{"compound": "La6Sn2ON", "space_group": "Fm-3m", "method": "r2SCAN", "heat of formation [eV per atom]": -1.43}
{"compound": "HfNi5", "space_group": "Cmmm", "method": "PBEsol", "lowest optical-branch frequency at the BZ center (negative for an imaginary mode) [1/cm]": 130.1}
{"compound": "MgZn5S6", "space_group": "Pmm2", "method": "PET-OMAD-S+D3(BJ) (machine-learned potential)", "lowest optical-branch frequency at the BZ center (negative for an imaginary mode) [1/cm]": 51.51, "Tr(κ_L)/3 at room temperature [W/mK]": 18.73, "isotropic average of the lattice thermal conductivity tensor at room temperature in the absence of isotopic disorder [W/mK]": 19.83}
{"compound": "Al3NPAs", "space_group": "Imm2", "system": "under 2.5 GPa pressure", "method": "PBEsol", "remark": "without LO-TO splitting", "maximum zone-center phonon frequency (no LO-TO splitting) [1/cm]": 517}